Computed values

Within r²SCAN, the (010) facet of orthorhombic Ta1 Ti1 W2 in Imm2, #44 (6.8 Å thick) is found to have a density of states within about 0.2 eV of the Fermi energy of 1.087 states/eV per atom.
Within r²SCAN, the (110) facet of tetragonal Pt3 Ru4 in I4/mmm, #139 (9.5 Å thick) is found to have a density of states within about 0.2 eV of the Fermi energy of 1.072 states/eV per atom.
Within PBEsol, the (110) facet of tetragonal Ag8 Sc1 in I4/mmm, #139 (6.1 Å thick) is found to have a density of states within about 0.2 eV of the Fermi energy of 0.464 states/eV per atom.
cubic Cu2 Mg1 Y1 in Fm-3m, #225 was studied in MGGAC, where its density of states within about 0.2 eV of the Fermi energy equals 0.746 states/eV per atom and its ⟨v<sub>F</sub>⟩ equals 4.709 10⁵ m/s.
The (010) facet of orthorhombic Mn1 Rh3 Sc2 in Cmmm, #65 (19.7 Å thick) was studied in HSEsol, where its density of states within about 0.2 eV of the Fermi energy equals 0.298 states/eV per atom, its electron spin polarization in an energy window around E<sub>F</sub> equals -7.28 % and its max. atomic spin moment m<sub>s</sub> equals 4.274 μ_B.
The (10-11) facet of rhombohedral Fe7 Pt6 in R-3m, #166 (8.1 Å thick) was studied in r²SCAN, where its density of states within about 0.2 eV of the Fermi energy equals 0.678 states/eV per atom, its electron spin polarization in an energy window around E<sub>F</sub> equals -55.55 % and its max. atomic spin moment m<sub>s</sub> equals 3.293 μ_B.
The (110) facet of monoclinic Co2 Hf3 Si4 in C2/m, #12 (10.7 Å thick) was studied in HSE06, where its density of states within about 0.2 eV of the Fermi energy equals 0.378 states/eV per atom.
cubic Au1 Zn2 Zr1 in F-43m, #216 was studied in PBEsol, where its density of states within about 0.2 eV of the Fermi energy equals 0.360 states/eV per atom, its ⟨v<sub>F</sub>⟩ equals 6.297 10⁵ m/s, its Hill-averaged shear modulus G<sub>H</sub> equals 26.25 GPa, its polycrystalline Young's modulus (Hill) equals 73.86 GPa, its C<sub>11</sub> equals 147.2 GPa and its C<sub>12</sub> equals 125.3 GPa.
The (100) facet of tetragonal As1 Nb1 O1 Y1 in P4/nmm, #129 (3.9 Å thick) was studied in HISS, where its density of states within about 0.2 eV of the Fermi energy equals 0.225 states/eV per atom.
ε-Ag<sub>3</sub>Sn in Pmmn, #59 was studied in LDA, where its density of states within about 0.2 eV of the Fermi energy equals 0.264 states/eV per atom.
Within rVV10, a thin film exposing the (001) face of Mo1 Ta4 (~8 Å thick ({100} of the parent cubic lattice), outermost Ta replaced by V) is found to have a density of states within about 0.2 eV of the Fermi energy of 1.294 states/eV per atom.
hexagonal Ni3 Ru5 in P-6m2, #187 was studied in PBEsol, where its density of states within about 0.2 eV of the Fermi energy equals 1.174 states/eV per atom, its Hill-averaged shear modulus G<sub>H</sub> equals 125.1 GPa, its polycrystalline Young's modulus (Hill) equals 328.6 GPa, its C<sub>11</sub> equals 485.5 GPa, its C<sub>12</sub> equals 223.2 GPa and its C<sub>13</sub> equals 178.2 GPa.